Within r²SCAN, strontium orthoborate (Sr3(BO3)2) in R-3c, No. 167 is found to have a bulk modulus of 79 GPa.
Within r²SCAN, the HgCdSeS (11-20) surface in R3m, No. 160 is found to have a surface energy of 0.29 J/m2.
K6Ti2O7 in P21/c was studied in HSE06, where its calculated least direct gap equals 4.96 eV, its density equals 2.53 g/cm³ and its energy above competing phases equals -8 meV/atom.
Within r2SCAN+U with independent particles and r2SCAN+U's gap, at 589 nm, CaV3O7 in Pnma, No. 62 is found to have a birefringence at 589 nm, if that lies below the direct gap of 0.280 and a refractive index at 589 nm, if that lies below the direct gap of 2.18.